Computed values

a-Ta2O5 (4.7 OH/nm²), reaction O-H* + MoO2(acac)2 → O-MoO(OH)(acac)2* (MoO2(acac)2 = bis(acetylacetonato)dioxomolybdenum), 1.27 nm² cell | optB88-vdW//r²SCAN+rVV10 (remark: r2SCAN+rVV10 missed its lab check on barriers; one patch of a glass that a learned potential made; the slab has a lower form) | activation energy from the adsorbed state: 1.11 eV | ETS relative to the separated reactants: -0.98 eV
Si0.5Ge0.5(100)-(2×1), with one H on each dimer atom, etch step (*Ge)2(*SiH)GeH + F2(g) → (*Ge)2GeHF + *SiHF (F2 breaking the Ge-Si dimer bond), 1.22 nm² cell | r²SCAN+rVV10 (remark: one random arrangement of the alloy) | reaction ZPE change, ΔZPE_rxn (product minus separated reactants): 0.07 eV
carbon-doped oxide (SiCOH) with one CH3 for every three Si (amorphous Si30C10O55H30 model), reaction Si-O + HF → Si-F + H-O of one molecule with one Si-O bond, at one 1.6 Å bond picked as typical, with the attacked Si bonded to 4 O, and the leaving O to 2 Si at an angle of 164° to the bond | r²SCAN+rVV10 (remark: the glass is a bond-switching model) | ZPE correction to the energy of the reactant complex (relative to the isolated molecule and pristine glass): 0.08 eV | zero-point energy correction to the reaction energy (relative to the free gas and the empty glass): 0.11 eV
a free-standing (111) film of 5 cation layers cut from monoclinic (P21/c) HfO2, with 3 HCl taken up on each face per 49 Å² cell | r²SCAN+rVV10 (remark: not checked against measurements; sensitive to the arrangement of H) | absolute vacuum-level difference between the two surfaces: 0.05 eV | ionization potential change ΔI compared with the bare slab (bulk valence band top to vacuum level, both faces averaged): 0.90 eV